Computed values

α-Al$_2$O$_3$ (R$\bar{3}$c), H-vacancy pair (H$_{\mathrm{i}}$–V$_{\mathrm{O}}$), defect charge -3, C1 point symmetry by PBEsol at r2SCAN's lattice → d$_{min}$(H–Al) at the defect 1.624 Å